pristine amorphous HfO2, reaction [C6H6N]* + MoO2Cl2 → Cl* + [C6H6N]MoO2Cl at a full inhibitor layer of aniline (bound by aniline → C6H6N* + H*; 1.7 per nm²), surface cell area 1.19 nm²; r2SCAN+rVV10 (remark: not checked against measurements; one patch of a glass that a learned potential made); reaction energy (from the separated reactants to the adsorbed products): -1.08 eV; reaction energy (from the separated reactants to the separated products): -0.24 eV
Ru(0001) (clean surface), reaction [C8H17S]* + Ru(tmm)(CO)3 → [C8H17S]Ru(tmm)(CO)2* + CO (Ru(tmm)(CO)3 = tricarbonyl(trimethylenemethane)ruthenium) at a full inhibitor layer of 1-octanethiol (bound by OctSH → C8H17S* + ½ H2; 5.7 per nm²), less one molecule per cell,, lateral cell area 1.57 nm², under 10 Pa of gas; transition-state theory on r2SCAN+rVV10 (remark: not checked against measurements; from a constrained structure, not a true saddle; the reference layer relaxed to a lower form; the top may be a constrained point on the way into the layer; with estimated vibrations); log10 of the prefactor of the reaction from the adsorbed state in s⁻¹ (250 °C): 12.1; log10 of the rate constant of the reaction from the adsorbed state in s⁻¹ (250 °C): -0.5